Crystal & Symmetry & Case & Functional & Remark & Result \\
\hline
amorphous Al$_{2}$O$_{3}$ with 7.2 × 10¹⁴ F atoms/cm² & - & etch step *AlF + *O + HF(g) + H2O(g) → *AlF-F + *O-H + H2O(g) (HF splitting its H-F bond over AlF and O, with H2O as the proton's relay), site of one Al bound at the start to F at 1.78 Å plus O at 1.80, 1.88, 1.88 and 1.88 Å, in a 1.11 nm² cell & r²SCAN+rVV10 & one patch of a glass that a learned potential made; one site of one small amorphous model; the surface is metastable, as it has a lower form & calculated initial thin-slab band gap including surface states 4.48 eV \\
InSb:Si (F-43m, N_Si = 4.5×10²⁰ cm⁻³, 3.12% of In sites) & - & without spin-orbit coupling, r2SCAN+rVV10 cell size and shape kept as before doping, periodically spaced neutral dopants & DFT-r2SCAN & the same calculation in HSE06 missed its lab check; the sampled k-points may miss some valleys & electron Drude effective mass 0.178 m_e; ω$_{p}$ (unscreened) 1.87 eV \\
SiH$_{3}$SiHSiH$_{3}$–H bond-breaking step Si$_{3}$H$_{8}$* → SiH$_{3}$SiHSiH$_{3}$* + H* on Si-terminated t-WSi$_{2}$(112) with 4.0 N(CH$_{3}$)$_{2}$ nm⁻² preadsorbed & - & periodic surface cell of 1.24 square nanometres & RPBE//rev-vdW-DF2 & the reactant is unbound in this method, so this means little & E$_{a}$ from the adsorbed reactant 2.31 eV \\
beta-silicon nitride & - & Mg$_{\mathrm{Si}}$-Hf$_{\mathrm{Si}}$ pair, charge -1, spin 1/2, about Cs symmetry, nucleus: N with 3 Si at 1.75 to 1.77 Å, 2.86 Å from the atom with the most spin, mean of 2 alike & r²SCAN on HSE06 geometries & in a test radical the isotropic part was over 25% off the all-electron value & isotropic part of the nitrogen-14 hyperfine tensor 8.37 MHz; ¹⁴N anisotropic hyperfine constant b (A∥ = a + 2b) 4.91 MHz \\
reaction Ir(C2H4)2(acac)* → Ir(CH3C(O)CC(CH3)O)(C2H4)2* + H* on Ir(211) precovered with 5.5 H per nm² & - & 1.82 nm² cell, acac: acetylacetonate & harmonic transition-state theory on rev-vdW-DF2 & this method missed its lab check on clean surfaces' barriers; may be too fast, as any rise to the separated fragments isn't counted & decadic logarithm of the forward rate coefficient in s⁻¹ at 200 °C 3.8; decadic logarithm of the forward rate coefficient in s⁻¹ at 300 °C 5.5; decadic logarithm of the forward rate coefficient in s⁻¹ at 400 °C 6.8; log10(s$_{r}$) at 300 °C, with s$_{r}$ the reactive sticking coefficient without blocking by the layer 0.0 \\
diamond cubic silicon & - & Ru$_{\mathrm{i}}$, charge q = 0, 2S = 2 & HSE06 (partly with r²SCAN force constants) + T-matrix and Boltzmann transport & the same calculation in r2SCAN missed its lab check; leaves out scattering by the defect's spin or reorientation; from a small supercell, whose images affect the defect strongly & defect concentration giving Δκ$_{L}$/κ$_{L}$,0 = −10% at 300 K 2.8e+18 per cm³; defect concentration giving Δκ$_{L}$/κ$_{L}$,0 = −50% at 300 K 6.1e+19 per cm³ \\
β-Ga2O3 & C2/m & Zn on Ga's site next to interstitial H, on the Ga site with 4 O neighbours at a mean 1.84 Å, net spin 1 μB at charge +1 and 0 μB at charge 0 & HISS & such values missed their lab check & emission FWHM at 0 K for electron capture in charge state +1 0.61 eV \\
amorphous indium-gallium oxide (1:2 In:Ga) & - & O atom (bonded to 3 In and 1 Ga; to 2 In and 1 Ga without the defect; 2.60 Å from the defect) at interstitial H (charge -1; as H on metal; nearest metals In at 1.9 Å, In at 2.0 Å, Ga at 3.2 Å, Ga at 3.2 Å and In at 3.5 Å) & LAK on r²SCAN geometries & such values missed their lab check; a learned potential made the glass; usually not the lowest form at this charge; includes a lasting rearrangement of the glass & C_Q(¹⁷O) 1.80 MHz \\
reaction TaI$_{5}$* → TaI$_{4}$* + I* on Si-terminated TaSi$_{2}$(10$\bar{1}$2) precovered with 6.5 I per nm² & - & periodic surface cell of 1.53 square nanometres & optB88-vdW//rev-vdW-DF2 & the same calculation in rev-vdW-DF2 missed its lab check on clean surfaces' barriers; the surface itself rearranges; an adsorbed state may be short-lived; it may split as it lands; the search may have missed a lower arrangement of the layer; the barrier may be too low, as DFT didn't follow the whole path & E$_{a}$ from the adsorbed reactant 1.21 eV \\
Si$_{2}$CN$_{4}$ (silicon carbodiimide nitride) & Aea2 & Br$_{\mathrm{N}}$, site 8b, first coordination shell 1 × C, average site–C distance 1.21 Å & DFT-r2SCAN & - & nearest-neighbour Br–C distance, charge state +2 1.74 angstrom; bromine displacement from the lattice site in the +2 charge state 1.68 angstrom; nearest-neighbour Br–Si distance, charge state 0 2.21 angstrom; bromine displacement from the lattice site in the 0 charge state 0.82 angstrom \\
zinc-blende gallium phosphide & - & V$_{\mathrm{Ga}}$-Te$_{\mathrm{P}}$ pair, charge +1, spin 3/2, about C3v symmetry, nucleus: P with 4 Ga at 2.35 to 2.38 Å, 6.68 Å from the atom with the most spin, mean of 3 alike & PBEsol on HSE06 geometries & the ground state is unsure; not a gapped ground state in this method & integrated spin magnetization in the atom's Voronoi volume 0.018 electrons \\
cristobalite-like germanium diselenide & I$\bar{4}$2d & Au$_{\mathrm{i}}$, chemical potentials referenced to the elemental phases & rev-vdW-DF2 with HSE06 band edges & a lower state may be missing; not checked against measurements & defect formation energy at mid-gap 0.63 eV; stable charge state q at midgap E$_{F}$ 1 e \\
gas-phase ligand exchange PtH(CH3)2Cp + BH3 → PtH2(CH3)Cp + BH2CH3 & - & - & r²SCAN-D4//ωB97X-D3(BJ) & not checked against measurements & Δ$_{r}$H(298 K) -79.2 kJ mol⁻¹ \\
single Mo adatom on the W_0.75Ge_0.25 top layer of W(110) & - & - & transition-state theory on r²SCAN+rVV10 & not checked against measurements; the adatom is metastable, as it's lower once it enters or rearranges the surface; the added element's arrangement is assumed; the prefactor is assumed, and may be tenfold off & hopping rate per path in the easiest direction at 25 °C 0.0068 s⁻¹; hopping rate per path in the easiest direction at 100 °C 8.7 s⁻¹; hopping rate per path in the easiest direction at 250 °C 32000 s⁻¹; hopping rate per path in the easiest direction at 400 °C 3.3e+06 s⁻¹ \\
Cl atom adsorbed on Ru–Si-terminated CsCl-structured RuSi(110) bearing 6.2 P/nm² & - & periodic surface cell of 0.97 square nanometres & optB88-vdW//rev-vdW-DF2 & the same calculation in rev-vdW-DF2 missed its lab check on clean surfaces; the surface itself rearranges & adsorption energy (negative values indicate binding) -3.08 eV; E$_{ads}$ − E$_{ads}$(clean surface), positive if weaker -0.09 eV \\
individual Na atom on the (100) surface of Pt & - & - & r²SCAN+rVV10 & this method missed its lab check on barriers & E$_{d}$ (hopping, easiest direction) 0.173 eV \\
fluorine transfer from adsorbed MoF$_{3}$ to the Si-terminated (10$\bar{1}$1) surface of hexagonal MoSi$_{2}$ to form adsorbed MoF$_{2}$ & - & - & harmonic transition-state theory on RPBE//rev-vdW-DF2 & the saddle has no imaginary mode on a rigid slab; the path may not begin at the reactant's pose & 300 °C reverse rate constant per site at unit coverages, log10(k/s⁻¹) 7.5 \\
the gas-phase dissociative electron attachment e⁻ + Si(OMe)3(dmp) → Si(OMe)3 + dmp⁻ & - & dmp: 3-dimethylaminopropyl & B2GP-PLYP-D3(BJ)//ωB97X-D3(BJ) & not checked against measurements & minimum energy thermochemically required for the reaction at 0 K 4.02 eV \\
clean m-ZrO$_{2}$(001) & - & etch step CHF3(g) → CF2 (near the surface, with no covalent bond to it) + F (on 2 Zr) + H (on 1 O) (CHF3 breaking its C-F bond), in-plane supercell area: 1.07 nm2 & HSE06-D3(BJ)//r²SCAN+rVV10 & not checked against measurements; the surface is metastable, as it has a lower form & adsorption energy before reaction (negative if bound) -0.50 eV; energy of the product relative to the separated reactants -0.25 eV \\
wurtzite aluminum nitride & - & N$_{\mathrm{i}}$, charge 0, Cs symmetry, local vibrational mode: the only one, mainly a stretch of N-N & RPBE at r²SCAN's lattice & - & harmonic wavenumber ν̃ 1216 cm^-1 \\
(Mg, Nb) co-doped monoclinic Hf$_{0.5}$Zr$_{0.5}$O$_{2}$ (P21/c) with 6.25% Mg and 12.5% Nb on the cation sites & - & fully relaxed, single Hf$_{13}$Zr$_{13}$Nb$_{4}$Mg$_{2}$O$_{64}$ SQS & DFT (LDA) & not checked against measurements & min(a$_{pc}$, b$_{pc}$, c$_{pc}$) 5.037 angstrom; middle pseudocubic lattice parameter 5.136 angstrom; largest of the three pseudocubic cell lengths 5.206 angstrom \\
gaseous GaCl2(PH3) & - & name: dichloro(phosphine)gallium & binary-encounter-Bethe (BEB) theory on G0W0 levels//ωB97X-D3(BJ) & not checked against measurements & electron-impact total ionization cross section (TICS) at 70 eV 15.2 Å²; electron-impact total ionization cross section (TICS) at 100 eV 14.4 Å²; electron-impact total ionization cross section (TICS) at 200 eV 11.2 Å²; electron-impact total ionization cross section (TICS) at 500 eV 6.60 Å²; electron-impact total ionization cross section (TICS) at 1000 eV 4.06 Å² \\
atomic N adlayer on Si/Ti-terminated Ti$_{5}$Si$_{3}$(0001) & - & periodic surface cell of 1.44 square nanometres & optB88-vdW//rev-vdW-DF2 & not checked against measurements; the surface itself rearranges; may be far too high, as forms that rebuild the surface were set aside & ΔE$_{f}$ per adsorbate at 16.7 nm^-2 vs. N$_{2}$(g), mean -1.61 eV \\
clean m-HfO$_{2}$($\bar{1}$11) & - & N atom (in C2H6N; bonded to 2 C, and to Hf of the surface; N-C 1.45 to 1.46 Å, N-surface Hf 2.14 Å) of the adsorbed product of the step Hf(NMe2)3* → Hf(NMe2)2* + NMe2* (earlier: Hf(NMe2)4 dissociates at its bond to NMe2), adsorbed at an areal density of 0.76/nm² & HSE06 ΔSCF on r²SCAN+rVV10 geometries & its lab check passed, but had no case like this; the product may have lower forms & N 1s binding energy (referenced to the vacuum level of the adsorbate-free surface, calibrated to one measured line) 402.17 eV \\